Simulation summary

hexagonal Ir2NiSi3Ti3 (space group #189) | optPBE-vdW | density of states within about 0.2 eV of the Fermi level 0.910 states/eV per atom
hexagonal Ag2CdPt (space group #187) | DFT-HSE06 | density of states within about 0.2 eV of the Fermi level 0.277 states/eV per atom | mean Fermi velocity 10.14 10⁵ m/s